Relaxed structures from a DFT study of O on P's site at the P core of the 90° Shockley partial in InP (F-43m)

They can include metastable forms and reference structures, such as a clean host or a free molecule. Learned potentials proposed many of the starting structures, and made any amorphous part.

The defect in the dipole's cell (In288OP287, charge -1), relaxed in r2SCAN:
576
Lattice="20.4103 -20.5032 0.021 22.9027 20.5032 -0.0398 0 0 16.707" pbc="T T T"
P 25.871 -10.651 0.004
In 28.274 -9.814 0.004
P 21.144 -7.267 0.009
P 28.303 -7.264 0.024
In 8.954 -6.373 0.007
In 23.555 -6.398 0.01
In 30.702 -6.431 0.048
P 8.854 -3.816 0.007
P 16.491 -3.849 -0.003
P 23.707 -3.84 0.014
In 18.939 -2.991 0.007
In 26.116 -2.957 0.008
P 19.373 -0.457 0.003
P 26.567 -0.424 -0.006
In 8.183 0.405 0.032
In 21.781 0.436 -0.006
P 22.071 2.986 0.006
P 29.332 2.963 0.012
P 15 3.106 -0.012
In 17.377 3.897 0.005
In 24.49 3.859 0.01
P 31.881 6.282 0.008
P 17.441 6.441 0.008
P 24.599 6.417 0.004
In 19.833 7.279 0.002
In 27.019 7.265 0.009
P 12.641 9.801 -0.014
P 19.841 9.829 -0.001
P 27.053 9.827 -0.008
In 15.029 10.655 0.015
In 22.236 10.692 -0.012
In 29.477 10.673 -0.004
P 14.982 13.208 0.044
P 22.182 13.249 -0.029
P 29.443 13.239 -0.026
In 17.376 14.036 -0.025
P 30.792 -3.883 0.075
P 3.523 -0.443 0.054
In 31.829 3.67 0.057
In 14.55 0.591 0.203
In 33.171 -3.042 0.296
P 33.855 -0.581 0.807
In 12.057 0.593 1.466
P 35.914 -0.641 1.704
P 12.758 -3.724 1.928
In 12.675 -6.305 2.025
In 40.8 0.436 1.975
P 11.422 3.038 2.015
In 35.504 3.7 2.049
In 6.749 3.894 2.03
In 9.06 7.28 2.034
P 20.826 16.645 2.019
In 23.213 17.512 2.023
P 22.808 20.056 2.014
P 17.603 -17.514 2.053
In 20.015 -16.657 2.074
P 19.902 -14.101 2.082
P 27.077 -14.062 2.068
In 15.016 -13.28 2.084
In 22.309 -13.246 2.088
P 15.033 -10.697 2.085
P 22.282 -10.689 2.09
P 29.444 -10.683 2.086
In 31.856 -9.905 2.099
In 10.216 -9.778 2.101
In 17.46 -9.832 2.092
In 24.681 -9.822 2.096
P 31.845 -7.373 2.111
P 17.52 -7.264 2.101
P 24.72 -7.269 2.101
P 10.234 -7.188 2.093
In 19.948 -6.409 2.099
In 27.12 -6.418 2.106
P 27.219 -3.865 2.107
P 5.224 -3.821 2.092
P 20.105 -3.849 2.11
In 36.499 -3.132 2.07
In 22.532 -2.972 2.1
In 29.612 -3.028 2.131
In 7.647 -2.917 2.134
In 15.287 -2.932 2.064
P 29.977 -0.489 2.091
P 15.911 -0.444 2.125
P 22.922 -0.429 2.1
In 4.776 0.428 2.12
In 18.288 0.419 2.121
In 25.352 0.452 2.064
P 4.386 2.975 2.062
P 18.506 2.977 2.094
P 25.692 2.998 2.1
In 20.9 3.847 2.101
In 28.146 3.834 2.114
In 13.784 3.942 2.052
P 35.496 6.304 2.052
P 21.006 6.405 2.093
P 28.236 6.4 2.097
P 13.835 6.477 2.085
In 30.685 7.203 2.102
In 16.24 7.268 2.091
In 23.407 7.276 2.094
P 16.236 9.815 2.096
P 23.437 9.836 2.08
P 30.71 9.795 2.078
In 18.63 10.661 2.084
In 25.847 10.697 2.079
P 18.578 13.213 2.069
P 25.812 13.259 2.06
In 20.962 14.089 2.055
In 28.231 14.12 2.065
In 34.227 -6.548 2.207
P 7.232 -0.379 2.248
P 33.007 2.845 2.221
P 34.169 -4.022 2.382
In 32.328 0.353 2.611
P 12.322 -0.42 3.86
In 37.071 0.412 3.908
P 39.56 -0.44 4.017
P 13.864 -7.188 4.149
In 11.65 -2.888 4.088
In 1.115 0.429 4.12
In 28.822 0.426 4.133
P 14.919 2.972 4.128
P 36.837 2.959 4.108
P 7.869 3.102 4.141
In 39.273 3.827 4.1
In 10.261 3.936 4.114
P 10.251 6.478 4.125
In 34.306 7.228 4.147
P 22.171 13.234 4.143
P 29.513 13.301 4.147
In 24.572 14.093 4.143
P 24.434 16.649 4.116
In 19.637 17.526 4.1
P 21.216 -17.522 4.161
In 23.617 -16.665 4.174
P 16.27 -14.113 4.165
P 23.5 -14.11 4.176
In 18.69 -13.254 4.17
In 25.895 -13.254 4.174
P 11.421 -10.686 4.184
P 18.675 -10.693 4.175
P 25.85 -10.702 4.182
In 28.248 -9.874 4.18
In 13.834 -9.773 4.165
In 21.089 -9.835 4.18
P 21.142 -7.276 4.184
P 28.247 -7.334 4.192
In 30.66 -6.595 4.201
In 16.316 -6.369 4.186
In 23.547 -6.404 4.187
In 9.033 -6.244 4.185
P 30.631 -4.076 4.194
P 37.708 -3.911 4.16
P 16.438 -3.805 4.198
P 23.688 -3.848 4.192
P 9.068 -3.636 4.193
In 3.935 -2.992 4.167
In 18.908 -2.97 4.194
In 26.092 -2.982 4.193
P 3.524 -0.45 4.159
P 26.433 -0.436 4.192
In 14.721 0.398 4.203
In 21.787 0.435 4.221
P 22.083 2.986 4.191
P 29.347 2.951 4.217
In 17.309 3.828 4.172
In 24.499 3.859 4.19
P 31.879 6.339 4.228
P 17.403 6.388 4.18
P 24.615 6.423 4.181
In 19.801 7.244 4.178
In 12.649 7.284 4.177
In 27.036 7.284 4.181
P 12.639 9.821 4.185
P 19.825 9.8 4.168
P 27.079 9.853 4.166
In 15.052 10.599 4.204
In 22.219 10.676 4.165
In 29.509 10.714 4.162
P 15.033 13.133 4.242
In 17.393 14.039 4.167
P 19.359 -0.437 4.259
In 31.846 3.756 4.303
In 32.926 -3.136 4.449
In 8.354 0.584 4.38
P 32.248 -0.656 5.111
In 10.84 0.585 5.654
P 30.202 -0.627 6.022
P 36.162 -0.506 6.07
In 40.818 0.431 6.107
P 17.592 -17.52 6.235
P 15.055 -10.66 6.25
P 5.198 -3.848 6.249
In 36.517 -3.053 6.23
P 4.372 2.979 6.25
P 11.425 3.036 6.18
In 35.64 3.837 6.246
In 13.816 3.856 6.232
P 35.557 6.399 6.236
In 9.061 7.275 6.228
P 18.597 13.189 6.243
P 25.799 13.245 6.232
In 20.972 14.091 6.231
In 28.217 14.101 6.226
P 20.842 16.65 6.19
In 23.226 17.522 6.204
P 22.848 20.071 6.172
In 20.01 -16.666 6.25
P 19.898 -14.107 6.262
P 27.076 -14.068 6.277
In 22.307 -13.253 6.267
In 15.07 -13.228 6.255
P 22.277 -10.694 6.271
P 29.446 -10.682 6.271
In 31.852 -9.879 6.299
In 10.219 -9.774 6.273
In 17.481 -9.817 6.263
In 24.676 -9.828 6.268
P 17.536 -7.257 6.261
P 24.711 -7.275 6.278
P 31.845 -7.341 6.313
P 10.234 -7.185 6.272
In 34.244 -6.554 6.342
In 19.961 -6.405 6.273
In 27.114 -6.445 6.283
In 12.676 -6.304 6.262
P 27.198 -3.892 6.29
P 20.116 -3.85 6.274
P 12.747 -3.719 6.272
In 29.593 -3.119 6.269
In 22.541 -2.976 6.287
In 7.611 -2.924 6.257
In 15.257 -2.915 6.311
P 6.982 -0.436 6.312
P 22.966 -0.438 6.303
In 4.609 0.42 6.287
In 18.13 0.429 6.336
In 25.376 0.459 6.316
P 18.48 2.977 6.269
P 25.692 3.005 6.287
In 20.886 3.837 6.272
In 6.748 3.884 6.256
In 28.135 3.852 6.28
P 13.828 6.414 6.251
P 20.996 6.399 6.268
P 28.233 6.413 6.277
In 16.227 7.236 6.274
In 30.671 7.246 6.3
In 23.4 7.268 6.265
P 16.242 9.783 6.293
P 23.429 9.829 6.254
P 30.705 9.825 6.263
In 18.634 10.64 6.259
In 25.842 10.684 6.251
P 34.212 -4.017 6.419
P 15.666 -0.378 6.43
P 33.224 2.933 6.399
In 33.883 0.459 6.72
P 10.569 -0.437 8.032
In 37.383 0.404 8.112
P 39.764 -0.457 8.246
P 21.208 -17.523 8.345
P 16.28 -14.095 8.348
In 13.845 -9.806 8.347
P 13.901 -7.234 8.327
P 37.721 -3.945 8.294
In 3.961 -2.98 8.348
In 11.271 -2.906 8.26
P 26.688 -0.432 8.321
In 1.092 0.424 8.345
In 29.184 0.425 8.305
P 36.877 2.931 8.316
P 7.926 2.982 8.323
P 29.401 2.971 8.344
P 14.998 3.106 8.344
In 39.287 3.847 8.303
In 10.287 3.896 8.28
P 10.248 6.444 8.311
In 34.308 7.237 8.335
In 12.649 7.258 8.338
P 27.051 9.826 8.346
In 22.234 10.695 8.343
In 29.472 10.682 8.348
P 29.44 13.246 8.326
P 22.18 13.253 8.327
In 17.399 14.014 8.327
In 24.584 14.107 8.322
P 24.45 16.663 8.301
In 19.656 17.492 8.288
In 23.606 -16.66 8.355
P 23.506 -14.099 8.357
In 18.7 -13.241 8.354
In 25.89 -13.199 8.35
P 11.42 -10.678 8.366
P 18.679 -10.678 8.357
P 25.873 -10.65 8.358
In 21.095 -9.822 8.361
In 28.277 -9.811 8.356
P 21.148 -7.261 8.367
P 28.309 -7.258 8.372
In 8.953 -6.37 8.362
In 16.343 -6.397 8.356
In 23.559 -6.394 8.371
In 30.71 -6.42 8.39
P 30.792 -3.857 8.388
P 8.851 -3.814 8.362
P 16.499 -3.843 8.356
P 23.715 -3.834 8.377
In 18.948 -2.985 8.373
In 26.126 -2.957 8.382
P 19.39 -0.452 8.371
P 3.521 -0.442 8.413
In 8.177 0.405 8.386
In 21.805 0.435 8.383
P 22.073 2.988 8.366
In 17.373 3.9 8.363
In 24.49 3.859 8.372
P 31.891 6.328 8.384
P 17.437 6.443 8.367
P 24.598 6.418 8.36
In 19.829 7.282 8.357
In 27.019 7.262 8.366
P 12.64 9.802 8.359
P 19.839 9.832 8.356
In 15.043 10.616 8.381
P 15.015 13.16 8.419
In 31.89 3.735 8.466
In 33.216 -3.125 8.562
In 14.546 0.591 8.559
P 34.012 -0.668 9.085
In 12.053 0.594 9.819
P 36.039 -0.649 10.021
P 12.758 -3.722 10.282
P 17.613 -17.511 10.427
In 20.024 -16.652 10.437
P 19.909 -14.096 10.442
P 27.081 -14.053 10.425
In 15.027 -13.277 10.44
In 22.316 -13.239 10.445
P 15.04 -10.694 10.441
P 22.292 -10.681 10.447
P 29.448 -10.663 10.444
In 17.467 -9.827 10.448
P 10.234 -7.183 10.448
In 12.676 -6.302 10.381
P 5.221 -3.818 10.45
In 36.563 -3.152 10.395
In 15.287 -2.93 10.419
In 25.493 0.432 10.444
In 40.818 0.441 10.385
P 4.387 2.979 10.418
P 11.42 3.038 10.37
P 18.505 2.981 10.449
P 25.713 2.99 10.446
In 35.539 3.695 10.414
In 6.75 3.902 10.385
In 13.782 3.943 10.408
P 35.509 6.3 10.407
P 21.003 6.411 10.448
P 28.244 6.382 10.443
P 13.836 6.478 10.444
In 9.062 7.296 10.392
In 23.404 7.28 10.448
P 23.435 9.841 10.434
P 30.706 9.818 10.434
In 18.632 10.662 10.445
In 25.846 10.699 10.432
P 18.582 13.214 10.437
P 25.81 13.261 10.416
In 20.966 14.088 10.418
In 28.228 14.124 10.421
P 20.832 16.643 10.394
In 23.218 17.513 10.39
P 22.822 20.058 10.392
In 31.852 -9.865 10.46
In 10.217 -9.772 10.46
In 24.692 -9.811 10.452
P 17.53 -7.258 10.457
P 24.738 -7.256 10.457
P 31.841 -7.322 10.477
In 19.959 -6.402 10.459
In 27.138 -6.399 10.46
P 20.129 -3.84 10.47
P 27.26 -3.844 10.467
In 22.563 -2.962 10.471
In 29.658 -3.009 10.487
In 7.644 -2.916 10.489
P 30.13 -0.481 10.491
P 15.91 -0.442 10.479
P 23.019 -0.425 10.46
In 4.773 0.431 10.479
In 18.285 0.423 10.477
In 28.165 3.807 10.458
In 20.898 3.854 10.456
In 30.675 7.235 10.462
In 16.241 7.267 10.456
P 16.24 9.813 10.475
In 34.24 -6.553 10.553
P 7.229 -0.377 10.605
P 33.052 2.815 10.601
P 34.225 -4.021 10.67
In 32.537 0.273 10.899
P 12.32 -0.421 12.212
In 36.991 0.363 12.348
In 11.648 -2.887 12.442
P 39.514 -0.445 12.395
P 21.225 -17.516 12.524
In 23.625 -16.653 12.532
P 16.264 -14.122 12.523
P 23.513 -14.096 12.532
In 18.685 -13.255 12.528
In 25.907 -13.228 12.53
P 11.423 -10.693 12.538
P 18.679 -10.692 12.53
P 25.877 -10.67 12.537
In 13.834 -9.777 12.52
In 21.095 -9.828 12.535
In 28.273 -9.814 12.537
P 21.161 -7.268 12.54
P 28.299 -7.263 12.549
P 13.866 -7.191 12.502
In 16.317 -6.37 12.539
In 23.57 -6.389 12.546
In 9.032 -6.243 12.54
P 37.693 -3.901 12.537
P 16.442 -3.806 12.55
P 9.067 -3.634 12.547
In 3.934 -2.99 12.528
In 18.912 -2.968 12.544
P 3.525 -0.447 12.522
In 1.117 0.433 12.497
P 36.835 2.924 12.477
P 14.92 2.972 12.481
P 22.088 2.987 12.535
P 7.872 3.107 12.494
In 17.309 3.83 12.527
In 39.264 3.817 12.469
In 10.262 3.944 12.468
In 24.508 3.856 12.534
P 17.406 6.389 12.541
P 24.616 6.419 12.527
P 10.254 6.487 12.479
In 19.801 7.249 12.535
In 34.31 7.219 12.503
In 12.65 7.298 12.529
In 27.038 7.277 12.525
P 12.638 9.838 12.536
P 19.826 9.805 12.529
P 27.08 9.848 12.514
In 22.221 10.678 12.523
In 29.505 10.722 12.52
P 22.171 13.236 12.507
P 29.511 13.307 12.502
In 17.386 14.051 12.529
In 24.573 14.094 12.501
P 24.433 16.649 12.482
In 19.626 17.528 12.47
In 30.699 -6.439 12.566
P 30.746 -3.892 12.58
P 23.743 -3.833 12.553
In 26.161 -2.957 12.578
P 19.374 -0.436 12.601
P 26.623 -0.424 12.575
In 14.717 0.399 12.555
In 21.809 0.433 12.551
P 29.356 2.963 12.573
In 31.825 3.779 12.638
P 31.879 6.353 12.565
In 15.045 10.631 12.571
P 15.016 13.171 12.62
In 33.071 -2.912 12.663
O 33.089 -0.774 12.652
In 29.094 0.401 12.665
In 8.356 0.588 12.733
In 10.843 0.589 14.006
P 35.891 -0.516 14.45
In 40.774 0.422 14.485
P 11.427 3.039 14.531
P 22.819 20.073 14.534
P 17.589 -17.523 14.597
In 20.006 -16.664 14.608
P 19.9 -14.104 14.617
P 27.081 -14.059 14.63
In 15.03 -13.269 14.609
In 22.31 -13.244 14.62
P 15.039 -10.691 14.602
P 22.291 -10.682 14.624
P 29.451 -10.666 14.623
In 10.218 -9.78 14.625
In 17.467 -9.833 14.615
In 24.692 -9.804 14.62
In 31.851 -9.849 14.643
P 17.531 -7.269 14.612
P 10.234 -7.19 14.624
P 24.749 -7.247 14.633
In 19.958 -6.411 14.622
In 27.154 -6.384 14.642
In 12.674 -6.307 14.614
P 20.119 -3.854 14.62
P 5.202 -3.849 14.605
P 12.746 -3.722 14.623
In 22.546 -2.978 14.628
In 36.471 -3.019 14.596
In 7.613 -2.924 14.611
P 22.972 -0.439 14.633
In 33.282 0.167 14.605
In 4.619 0.424 14.642
In 25.389 0.449 14.625
P 4.38 2.984 14.605
P 18.483 2.974 14.619
P 25.689 3.001 14.631
In 35.548 3.725 14.586
In 20.89 3.836 14.618
In 6.753 3.892 14.609
In 13.818 3.859 14.583
In 28.128 3.858 14.637
P 35.517 6.319 14.587
P 13.831 6.417 14.598
P 21 6.398 14.619
P 28.23 6.418 14.625
In 16.226 7.248 14.63
In 30.67 7.241 14.649
In 9.065 7.29 14.579
In 23.404 7.264 14.614
P 16.238 9.798 14.65
P 23.433 9.825 14.607
P 30.704 9.821 14.613
In 18.632 10.65 14.616
In 25.845 10.68 14.602
P 18.588 13.2 14.606
P 25.802 13.241 14.586
In 20.965 14.096 14.591
In 28.218 14.1 14.583
P 20.825 16.654 14.561
In 23.212 17.525 14.565
P 31.834 -7.308 14.66
In 34.201 -6.436 14.69
P 27.316 -3.829 14.661
In 15.255 -2.917 14.659
In 29.718 -2.932 14.688
P 30.451 -0.466 14.693
P 6.988 -0.435 14.666
In 18.128 0.427 14.674
P 33.113 2.783 14.667
P 34.124 -3.881 14.772
P 15.664 -0.379 14.777
P 10.574 -0.437 16.384
In 37.196 0.381 16.451
In 11.273 -2.907 16.612
P 39.632 -0.45 16.586
In 29.035 0.413 16.627
In 39.25 3.834 16.648
In 10.29 3.897 16.631
P 24.453 16.66 16.649
In 19.608 17.507 16.643
P 21.211 -17.524 16.695
In 23.608 -16.659 16.707
P 16.263 -14.107 16.7
P 23.506 -14.099 16.708
In 18.684 -13.248 16.704
In 25.889 -13.199 16.703
P 11.412 -10.697 16.715
P 18.672 -10.685 16.708
In 13.836 -9.819 16.696
In 21.088 -9.827 16.71
P 13.895 -7.244 16.677
In 16.336 -6.405 16.704
P 37.668 -3.923 16.666
In 3.962 -2.98 16.7
In 1.095 0.423 16.689
P 36.833 2.925 16.664
P 7.93 2.982 16.675
P 10.251 6.446 16.658
In 34.291 7.213 16.675
In 12.652 7.258 16.683
In 24.585 14.104 16.674
